When SrGa2O4 (strontium gallate) in C2 is calculated with DD-RSH-CAM with spin-orbit coupling, the theoretical lowest direct band-to-band transition energy minus band gap in DD-RSH-CAM is 0.00 eV.
We ran DD-RSH-CAM with spin-orbit coupling on lithium strontium tin selenide (Li2SrSnSe4) in I-42m and found that its theoretical lowest direct band-to-band transition energy minus band gap in DD-RSH-CAM is 0.00 eV.
We ran DD-RSH-CAM with spin-orbit coupling on Mg3HgTe4 in P-43m and found that its theoretical lowest direct band-to-band transition energy minus band gap in DD-RSH-CAM is 0.00 eV.
When lithium beryllium arsenide (LiBeAs) in P4/nmm is calculated with DD-RSH-CAM with spin-orbit coupling, the theoretical lowest direct band-to-band transition energy minus band gap in DD-RSH-CAM is 0.33 eV.
When In2O(PO4) in P-1 is calculated with DD-RSH-CAM with spin-orbit coupling, the theoretical lowest direct band-to-band transition energy minus band gap in DD-RSH-CAM is 0.27 eV.
When LaCd3(CN2)2F5 in Cm is calculated with DD-RSH-CAM with spin-orbit coupling, the theoretical lowest direct band-to-band transition energy minus band gap in DD-RSH-CAM is 0.00 eV.
We ran DD-RSH-CAM with spin-orbit coupling on Ba2SeO5 in I4mm and found that its theoretical lowest direct band-to-band transition energy minus band gap in DD-RSH-CAM is 0.00 eV.
When potassium erbium selenide (KErSe2) in R-3m is calculated with DD-RSH-CAM (remark: 4f levels left out), the theoretical lowest direct band-to-band transition energy minus band gap in DD-RSH-CAM is 0.98 eV.
We ran DD-RSH-CAM with spin-orbit coupling on InAsSe in Pnma and found that its theoretical lowest direct band-to-band transition energy minus band gap in DD-RSH-CAM is 0.00 eV.
We ran DD-RSH-CAM with spin-orbit coupling on Zn2GeSiN4 in P21 and found that its theoretical lowest direct band-to-band transition energy minus band gap in DD-RSH-CAM is 0.00 eV.
We ran DD-RSH-CAM on Cl (elemental chlorine) in Cmce and found that its theoretical lowest direct band-to-band transition energy minus band gap in DD-RSH-CAM is 0.02 eV.
We ran DD-RSH-CAM with spin-orbit coupling on beryllium cadmium tin arsenide (BeCdSn2As4) in I-4 and found that its theoretical lowest direct band-to-band transition energy minus band gap in DD-RSH-CAM is 0.00 eV.